W2AlC [P63/mmc]
functional: r2SCAN
compression modulus: 225 GPa